{"formula": "CHOH adsorbed at Ru(0001) with 3.1 nm⁻² of pre-adsorbed Me-amd", "case": "1.59 nm² cell, Me-amd: N,N'-dimethylacetamidinate", "xc": "rev-vdW-DF2", "remark": "this method missed its lab check on clean surfaces; an adsorbed state may be short-lived; the clean surface's cell may differ in width", "change in adsorption energy from the clean surface (positive if weaker) [eV]": 0.30}
{"formula": "(CH3)2NNH2 adsorbed on Rh(111) precovered with 1.9 (MeCp) per nm²", "case": "1.57 nm² cell", "xc": "optB88-vdW//rev-vdW-DF2", "remark": "the same calculation in rev-vdW-DF2 missed its lab check on clean surfaces; the clean surface's cell may differ in width", "change in adsorption energy from the clean surface (positive if weaker) [eV]": 0.36}
{"formula": "OH adsorbed on Ir(111) precovered with 1.9 hfac per nm²", "case": "1.61 nm² cell, hfac: hexafluoroacetylacetonate", "xc": "r2SCAN+rVV10//rev-vdW-DF2", "remark": "the same calculation in rev-vdW-DF2 missed its lab check on clean surfaces; the layer rearranges into a higher form than its reference, and a lower one may exist; the clean surface's cell may differ in width", "change in adsorption energy from the clean surface (positive if weaker) [eV]": -0.14}
{"formula": "N2H4 adsorbed on Mo(110) precovered with 2.3 acac per nm²", "case": "1.75 nm² cell, acac: acetylacetonate", "xc": "r2SCAN+rVV10//rev-vdW-DF2", "remark": "the same calculation in rev-vdW-DF2 missed its lab check on clean surfaces; the layer has a lower arrangement that the search missed; the clean surface's cell may differ in width", "change in adsorption energy from the clean surface (positive if weaker) [eV]": 0.04}